Calculated properties

Calculations on HfNiC [P-62m] with MS1 yield a theoretical band gap E<sub>g</sub> of 0.00 eV.